Within r2SCAN with semicore states, an O atom (bonded to 1 In, 1 Ga and 1 Zn at 1.86 to 2.09 Å) in amorphous InGaZnO4 (cooled at 270 K/ps) (defect-free, quenched sample 2) (remark: such values missed their lab check; a learned potential made the glass) is found to have a quadrupole coupling C_Q of ¹⁷O of 5.11 MHz.
Within HSE06 on r2SCAN geometries, an O atom (bonded to 2 In and 2 Zn; 3.08 Å from the defect) at interstitial H (charge -1; as H on metal; nearest metals In at 1.8 Å, In at 2.1 Å, Zn at 2.3 Å, In at 3.2 Å and In at 3.3 Å) in amorphous In-Ga-Zn-O (In:Ga:Zn = 5:1:3) (remark: such values missed their lab check; a learned potential made the glass; usually not the lowest form at this charge; includes a lasting rearrangement of the glass) is found to have a quadrupole coupling C_Q of ¹⁷O of 1.39 MHz.
An O atom (bonded to 3 In; 4.00 Å from the defect) at an O vacancy (charge 0; the missing O was bonded to 2 In and 1 Ga; nearest metals Ga at 1.8 Å, In at 2.1 Å, In at 2.6 Å, In at 3.1 Å and In at 3.2 Å) in amorphous In-Ga-Zn oxide (In:Ga:Zn = 10:1:1) was studied in r2SCAN meta-GGA (remark: such values missed their lab check; a learned potential made the glass; it may ionize in a larger cell; the sign means little, as η is near 1), where its quadrupole coupling C_Q of ¹⁷O equals 2.85 MHz and its field-gradient asymmetry η equals 0.90.
Within r2SCAN meta-GGA, an O atom (bonded to 1 In, 1 Ga and 2 Zn at 1.87 to 2.17 Å) in amorphous In-Ga-Zn-O (In:Ga:Zn = 1:1:2) (defect-free, melt-quenched sample 2) (remark: such values missed their lab check; a learned potential made the glass; the sign means little, as η is near 1) is found to have a quadrupole coupling C_Q of ¹⁷O of 2.02 MHz and a field-gradient asymmetry η of 0.97.
Within LAK on r2SCAN geometries, an O atom (bonded to 1 In and 2 Ga; to 1 In, 2 Ga and 1 Zn without the defect; 2.46 Å from the defect) at an O vacancy holding two H (charge +2; as one H on metal and a hydroxyl; the missing O was bonded to 1 In, 1 Ga and 1 Zn; nearest metals Ga at 1.8 Å, Zn at 2.1 Å, In at 2.1 Å, Ga at 3.0 Å and Zn at 3.6 Å) in amorphous In-Ga-Zn oxide (In:Ga:Zn = 2:1:1) (remark: such values missed their lab check; a learned potential made the glass; includes a lasting rearrangement of the glass) is found to have a quadrupole coupling C_Q of ¹⁷O of 4.44 MHz.
Within LAK on r2SCAN geometries, an O atom (bonded to 3 Zn; 3.53 Å from the defect) at an O vacancy (charge 0; the missing O was bonded to 3 In and 1 Zn; nearest metals In at 1.2 Å, Zn at 2.1 Å, In at 2.3 Å, In at 3.1 Å and In at 3.2 Å) in indium zinc oxide (amorphous, 1 In per 2 Zn) (remark: such values missed their lab check; a learned potential made the glass; the structure isn't a minimum in HSE06) is found to have a quadrupole coupling C_Q of ¹⁷O of 4.76 MHz.
An O atom (bonded to 3 In; 3.09 Å from the defect) at an O vacancy holding one H (charge +1; as H on metal; the missing O was bonded to 1 In and 2 Ga; nearest metals Ga at 1.7 Å, In at 2.2 Å, Ga at 2.4 Å, Ga at 2.7 Å and Ga at 3.5 Å) in amorphous In-Ga oxide (In:Ga = 3:1) was studied in r2SCAN meta-GGA (remark: such values missed their lab check; a learned potential made the glass), where its quadrupole coupling C_Q of ¹⁷O equals 6.31 MHz and its field-gradient asymmetry η equals 0.41.
Within LAK on r2SCAN geometries, an O atom (bonded to 3 In and 1 Ga; 3.34 Å from the defect) at an O vacancy holding two H (charge +2; as one H on metal and a hydroxyl; the missing O was bonded to 2 In, 1 Ga and 1 Zn; nearest metals In at 2.0 Å, In at 2.2 Å, Ga at 2.2 Å, Zn at 2.9 Å and Ga at 3.4 Å) in amorphous In-Ga-Zn oxide (In:Ga:Zn = 3:1:2) (remark: such values missed their lab check; a learned potential made the glass; the sign means little, as η is near 1) is found to have a quadrupole coupling C_Q of ¹⁷O of 3.25 MHz.
Within LAK on r2SCAN geometries, an O atom (bonded to 2 In and 1 Ga; 3.13 Å from the defect) at an O vacancy (charge 0; the missing O was bonded to 1 In, 1 Ga and 1 Zn; nearest metals Ga at 1.5 Å, Zn at 1.6 Å, In at 2.1 Å, In at 3.2 Å and In at 3.4 Å) in amorphous In-Ga-Zn-O (In:Ga:Zn = 4:2:3) (remark: such values missed their lab check; a learned potential made the glass) is found to have a quadrupole coupling C_Q of ¹⁷O of 4.48 MHz.
An O atom (bonded to 4 In; 2.52 Å from the defect) at an O vacancy (charge +2; the missing O was bonded to 4 In; nearest metals In at 2.3 Å, In at 2.3 Å, In at 2.3 Å, In at 2.5 Å and In at 3.3 Å) in indium zinc oxide (amorphous, 1 In per 1 Zn) was studied in r2SCAN meta-GGA (remark: such values missed their lab check; a learned potential made the glass; the structure isn't a minimum in HSE06; includes a lasting rearrangement of the glass), where its quadrupole coupling C_Q of ¹⁷O equals 2.15 MHz and its field-gradient asymmetry η equals 0.74.
An O atom (bonded to 1 In and 2 Ga at 1.85 to 2.16 Å) in amorphous In-Ga-Zn-O (In:Ga:Zn = 2:2:1) (defect-free, melt-quenched sample 2) was studied in r2SCAN meta-GGA (remark: such values missed their lab check; a learned potential made the glass), where its quadrupole coupling C_Q of ¹⁷O equals 5.43 MHz and its field-gradient asymmetry η equals 0.16.
An O atom (bonded to 4 In; 2.95 Å from the defect) at an O vacancy holding one H (charge -1; as H on metal; the missing O was bonded to 3 In and 1 Zn; nearest metals Zn at 1.6 Å, In at 2.1 Å, In at 2.2 Å, In at 3.6 Å and In at 3.7 Å) in amorphous In-Ga-Zn-O (In:Ga:Zn = 4:1:1) was studied in HSE06 on r2SCAN geometries (remark: such values missed their lab check; a learned potential made the glass; it may ionize in a larger cell; metals trap two of the electrons, and in HSE06 such forms are almost never as stable as charge +1; includes a lasting rearrangement of the glass), where its quadrupole coupling C_Q of ¹⁷O equals -1.68 MHz.